Computed values

NiCu2 [P-3m1], +1.5% uniaxial strain along [11-20] by r2SCAN → lowest optical phonon at the zone centre (negative if imaginary) 105.7 cm⁻¹
Ti [Fm-3m, cubic] by PBEsol → density of states within about 0.4 eV of the Fermi level 1.610 states/eV per atom, highest zone-centre vibration of the computed cell 235.4 cm⁻¹
AcMgGeBr [R-3m, rhombohedral], at 1 GPa by r2SCAN+D3(BJ) → lattice constant a 4.530 Å, lattice constant c 40.06 Å, density 5.652 g/cm³, mean distance to the nearest neighbour 2.946 Å, shortest distance from Mg to its first shell of neighbours 2.740 Å, longest distance from Mg to its first shell of neighbours 2.771 Å
L21 AlCu2Ti by vdW-DF2 (remark: without LO-TO splitting) → highest zone-center phonon 247 cm⁻¹